Within scalar-relativistic r2SCAN, an isolated pair of neutral Kr and Sb atoms (lowest electronic state found, relative to the separate atoms) (remark: not checked against measurements) is found to have an interaction energy (0.3 Å apart) of 10824.8 eV, an interaction energy (0.35 Å apart) of 7393.4 eV, an interaction energy (0.4 Å apart) of 5175.9 eV, an interaction energy (0.45 Å apart) of 3656.5 eV, an interaction energy (0.5 Å apart) of 2668.5 eV and an interaction energy (0.6 Å apart) of 1534.5 eV.
the Mg–Pd pair (neutral atoms, isolated) (lowest electronic state found, relative to the separated-atom limit) was studied in scalar-relativistic Hartree-Fock (remark: not checked against measurements), where its interaction energy (1.8 Å apart) equals 2.102 eV, its interaction energy (2 Å apart) equals 0.435 eV and its interaction energy (2.2 Å apart) equals -0.210 eV.
a homonuclear pair of neutral cadmium atoms in isolation (lowest electronic state found, relative to the separated-atom limit) was studied in scalar-relativistic Hartree-Fock (remark: not checked against measurements), where its interaction energy (1.4 Å apart) equals 52.15 eV, its interaction energy (1.5 Å apart) equals 34.68 eV, its interaction energy (1.6 Å apart) equals 23.36 eV, its interaction energy (1.8 Å apart) equals 11.16 eV, its interaction energy (2 Å apart) equals 5.648 eV and its interaction energy (2.2 Å apart) equals 2.972 eV.
the B–C pair (neutral atoms, isolated) (lowest electronic state found, relative to the separated-atom limit) was studied in scalar-relativistic PBE0 (remark: not checked against measurements), where its interaction energy (0.6 Å apart) equals 58.84 eV, its interaction energy (0.7 Å apart) equals 35.87 eV, its interaction energy (0.8 Å apart) equals 19.96 eV, its interaction energy (0.9 Å apart) equals 9.481 eV, its interaction energy (1 Å apart) equals 3.044 eV and its interaction energy (1.1 Å apart) equals -0.928 eV.
the Re–Pb pair (neutral atoms, isolated) (lowest electronic state found, relative to the separated-atom limit) was studied in scalar-relativistic CCSD(T) (remark: not checked against measurements), where its interaction energy (0.45 Å apart) equals 8067.3 eV, its interaction energy (1 Å apart) equals 359.2 eV and its interaction energy (1.1 Å apart) equals 231.2 eV.
Within scalar-relativistic CCSD(T), the Sr–Rh pair (neutral atoms, isolated) (lowest electronic state found, relative to the separated-atom limit) (remark: not checked against measurements) is found to have an interaction energy (1 Å apart) of 187.7 eV, an interaction energy (1.1 Å apart) of 114.5 eV, an interaction energy (1.2 Å apart) of 70.17 eV, an interaction energy (1.3 Å apart) of 42.73 eV, an interaction energy (1.4 Å apart) of 25.43 eV and an interaction energy (1.5 Å apart) of 14.49 eV.
Within scalar-relativistic CCSD(T), the Si–Y pair (neutral atoms, isolated) (lowest electronic state found, relative to the separated-atom limit) (remark: not checked against measurements) is found to have an interaction energy (1.2 Å apart) of 49.63 eV, an interaction energy (1.3 Å apart) of 32.27 eV, an interaction energy (1.4 Å apart) of 20.93 eV, an interaction energy (1.8 Å apart) of 2.782 eV, an interaction energy (2 Å apart) of -0.030 eV and an interaction energy (2.2 Å apart) of -1.229 eV.
the Na–Cu pair (neutral atoms, isolated) (lowest electronic state found, relative to the separated-atom limit) was studied in scalar-relativistic PBE0 (remark: not checked against measurements), where its interaction energy (0.45 Å apart) equals 853.6 eV, its interaction energy (0.5 Å apart) equals 625.1 eV, its interaction energy (0.6 Å apart) equals 356.9 eV, its interaction energy (0.7 Å apart) equals 216.7 eV, its interaction energy (0.8 Å apart) equals 134.3 eV and its interaction energy (0.9 Å apart) equals 81.53 eV.